{"formula": "In in place of one Ni atom 4.3 Å below the Al-terminated NiAl(100) surface", "xc": "rev-vdW-DF2", "vertical offset of In above the highest atoms of the clean substrate [Å]": -4.14, "off-centre displacement of the indium atom [Å]": 0.16, "r(In–nearest Ni) [Å]": 2.69, "r(In–nearest Al) [Å]": 2.70, "AIM atomic charge q_In [e]": -0.79, "largest atomic displacement in the host lattice [Å]": 0.41}